## Ru(0001), with a quarter layer of O in hcp hollows (2×2), MoO2Cl2 adsorbed on a full inhibitor layer of aniline (bound by aniline → C6H6N* + ½ H2; 4.0 per nm²), less one molecule per cell,, 1.76 nm² cell
transition-state theory on r2SCAN+rVV10 results
remark: not checked against measurements; with estimated vibrations
Arrhenius parameter E_a of molecular desorption at 400 °C: 1.96 eV
log10 of the frequency factor for molecular desorption in s⁻¹ at 400 °C: 17.2
log10 k_des (k_des in s⁻¹) for desorption of the intact molecule at 250 °C: -1.7
log10 k_des (k_des in s⁻¹) for desorption of the intact molecule at 400 °C: 2.5
log10 k_des (k_des in s⁻¹) for desorption of the intact molecule at 550 °C: 5.2

## amorphous WO3 with 4.1 OH per nm² (a model of tungsten's native oxide), carrying the product of O-H* + RuCpEt(CO)2 → O-Ru(C5H5)(CO)2* + C2H6, reaction Ru(C5H5)(CO)2* + H2 → RuH(CO)2* + CpH, 1.46 nm² cell
HSE06-D3(BJ)//r2SCAN+rVV10 results
remark: not checked against measurements; one patch of a glass that a learned potential made; the precursor's own reaction is doubtful
reaction energy between isolated reactants and isolated products: 0.98 eV

## OH-terminated monoclinic HfO2(-111) (2.3 terminal and 2.3 bridging OH nm⁻²), tricarbonyl(trimethylenemethane)ruthenium adsorbed, slab cell with a surface area of 1.31 nm²
r2SCAN+rVV10 results
dipole moment change per cell upon adsorption (positive end outward = positive): 0.49 e Å
adsorption-energy ZPE correction: 0.03 eV
ΔS_ads^harm at 250 °C, 1 bar: -189 J/(mol K)

## bare WC(0001), W termination, reaction MoO2Cl2 → MoOCl* + O* + Cl* (in which further bonds part too), slab cell with a surface area of 0.88 nm²
RPBE//r2SCAN+rVV10 results
remark: r2SCAN+rVV10 missed its lab check on barriers; a bond of the adsorbed molecule is much longer than in the gas; a lower path may exist; a lower, reacted state exists; a structure isn't fully relaxed; other bonds change too
surface reaction barrier starting from the adsorbed state: 1.19 eV

## (0001) surface of β-Si3N4 bearing 6.0 chlorine atoms and 6.0 NH groups per square nanometer, reaction Cl* + Hf(NEtMe)4 → NEtMe* + HfCl(NEtMe)3 (Hf(NEtMe)4 = tetrakis(ethylmethylamido)hafnium), 1.50 nm² slab cell, gas phase at 10 Pa
transition-state theory on ωB97M-V//r2SCAN+rVV10 results
remark: r2SCAN+rVV10 missed its lab check on sticking probabilities
base-10 logarithm of the per-site net rate in s⁻¹ at 150 °C, assuming no competing reactions: -26.9
base-10 logarithm of the per-site net rate in s⁻¹ at 250 °C, assuming no competing reactions: -23.0
base-10 logarithm of the per-site net rate in s⁻¹ at 350 °C, assuming no competing reactions: -20.3
base-10 logarithm of the per-site net rate in s⁻¹ at 450 °C, assuming no competing reactions: -18.4

## amorphous SiO2 with 4.1 OH per nm², Si(NCO)4 adsorbed on a full inhibitor layer of (dimethylamino)trimethylsilane (bound by SiMe3(NMe2) + H* → SiC3H9* + C2H7N; 2.8 per nm²), 1.45 nm² cell, gas at 10 Pa
transition-state theory on HSE06-D3(BJ)//r2SCAN+rVV10 results
remark: not checked against measurements; one patch of a glass that a learned potential made; the slab has a lower form; with estimated vibrations
log10 of the equilibrium fractional coverage by the intact molecule at 250 °C, ignoring reactions: -7.2

## bare TiN(100) surface, reaction [C4H9S]* + GaCl3 → Cl* + [C4H9S]GaCl2 at a full inhibitor layer of butanethiol (bound by BuSH → C4H9S* + ½ H2; 5.6 per nm²), less one molecule per cell,, slab cell with a surface area of 1.78 nm²
rev-vdW-DF2//r2SCAN+rVV10 results
remark: not checked against measurements; from a constrained structure, not a true saddle; the reference layer relaxed to a lower form; the top may be a constrained point on the way into the layer
ΔE‡ relative to the separated reactants: 0.16 eV

## SiC (4H polytype, (0001) surface, one OH bound to each top Si), bis(ethylbenzene)molybdenum adsorbed, slab cell with a surface area of 0.98 nm²
rev-vdW-DF2//r2SCAN+rVV10 results
remark: not checked against measurements; an electron probably moves on adsorption; on the hexagonally stacked one of this polytype's two terraces
molecular adsorption energy (negative if bound): -0.79 eV